First-principles data

The 155Gd nuclear gamma resonance (NGR) spectrum of RbK2GdP2O8 [P-3m1, No. 164] was studied in r2SCAN, where its Gd Mössbauer isomer shift with respect to a source in SmPd3 equals 0.55 mm/s, its Mössbauer quadrupole coupling of gadolinium equals 1.08 mm/s, its EFG tensor eigenvalue Vzz for Gd equals 2.46 ×10²¹ V/m² and its asymmetry parameter of the electric field gradient at Gd equals 0.00.
The 155Gd nuclear gamma resonance (NGR) spectrum of GdOHS [P2_1/m, No. 11] was studied in r2SCAN, where its Gd Mössbauer isomer shift with respect to a source in SmPd3 equals 0.53 mm/s, its Mössbauer quadrupole coupling of gadolinium equals 2.76 mm/s, its EFG tensor eigenvalue Vzz for Gd equals 6.27 ×10²¹ V/m² and its asymmetry parameter of the electric field gradient at Gd equals 0.62.
Within r2SCAN, the 155Gd nuclear gamma resonance (NGR) spectrum of lithium gadolinium tetraphosphate (LiGdP4O12) [C2/c, No. 15] is found to have a Gd Mössbauer isomer shift with respect to a source in SmPd3 of 0.61 mm/s, a Mössbauer quadrupole coupling of gadolinium of -2.78 mm/s, an EFG tensor eigenvalue Vzz for Gd of -6.32 ×10²¹ V/m² and an asymmetry parameter of the electric field gradient at Gd of 0.82.
Within r2SCAN+rVV10, the 155Gd Mössbauer spectrum of K2TlGdI6 [C2] is found to have a Gd Mössbauer isomer shift with respect to a source in SmPd3 of 0.54 mm/s, a Mössbauer quadrupole coupling of gadolinium of 0.41 mm/s, an EFG tensor eigenvalue Vzz for Gd of 0.94 ×10²¹ V/m² and an asymmetry parameter of the electric field gradient at Gd of 0.39.
Within r2SCAN, the 155Gd Mössbauer spectrum of KNaGdTaO5 [P4/nmm] is found to have a Gd Mössbauer isomer shift with respect to a source in SmPd3 of 0.60 mm/s, a Mössbauer quadrupole coupling of gadolinium of 1.57 mm/s, an EFG tensor eigenvalue Vzz for Gd of 3.56 ×10²¹ V/m² and an asymmetry parameter of the electric field gradient at Gd of 0.00.
Within r2SCAN, the 155Gd Mössbauer spectrum of GdP7 [P21/c] is found to have a Gd Mössbauer isomer shift with respect to a source in SmPd3 of 0.65 mm/s, a Mössbauer quadrupole coupling of gadolinium of 3.53 mm/s, an EFG tensor eigenvalue Vzz for Gd of 8.01 ×10²¹ V/m² and an asymmetry parameter of the electric field gradient at Gd of 0.85.
The 155Gd nuclear gamma resonance (NGR) spectrum of Ga2HgMg3Gd3 [P-62m, No. 189] was studied in r2SCAN, where its Gd Mössbauer isomer shift with respect to a source in SmPd3 equals 0.40 mm/s and its asymmetry parameter of the electric field gradient at Gd equals 0.88.
Within r2SCAN, the 155Gd nuclear gamma resonance (NGR) spectrum of AgMgGd [P-62m, No. 189] is found to have a Gd Mössbauer isomer shift with respect to a source in SmPd3 of 0.29 mm/s.
Within r2SCAN, the 155Gd Mössbauer spectrum of GdBiV2O8 [I-4m2] is found to have a Gd Mössbauer isomer shift with respect to a source in SmPd3 of 0.61 mm/s, a Mössbauer quadrupole coupling of gadolinium of 2.20 mm/s, an EFG tensor eigenvalue Vzz for Gd of 4.99 ×10²¹ V/m² and an asymmetry parameter of the electric field gradient at Gd of 0.00.
The 155Gd nuclear gamma resonance (NGR) spectrum of VGdO3 [P-1, No. 2] was studied in r2SCAN, where its Gd Mössbauer isomer shift with respect to a source in SmPd3 equals 0.48 mm/s, its Mössbauer quadrupole coupling of gadolinium equals 5.48 mm/s, its EFG tensor eigenvalue Vzz for Gd equals 12.4 ×10²¹ V/m² and its asymmetry parameter of the electric field gradient at Gd equals 0.15.
Within r2SCAN+rVV10, the 155Gd nuclear gamma resonance (NGR) spectrum of AuGdSrTe2Se [Cmcm, No. 63] is found to have a Gd Mössbauer isomer shift with respect to a source in SmPd3 of 0.61 mm/s, a Mössbauer quadrupole coupling of gadolinium of -1.87 mm/s, an EFG tensor eigenvalue Vzz for Gd of -4.25 ×10²¹ V/m² and an asymmetry parameter of the electric field gradient at Gd of 0.46.
Within r2SCAN, the 155Gd nuclear gamma resonance (NGR) spectrum of CuGdO3 [R-3c, No. 167] is found to have a Gd Mössbauer isomer shift with respect to a source in SmPd3 of 0.58 mm/s, a Mössbauer quadrupole coupling of gadolinium of 7.39 mm/s, an EFG tensor eigenvalue Vzz for Gd of 16.8 ×10²¹ V/m² and an asymmetry parameter of the electric field gradient at Gd of 0.00.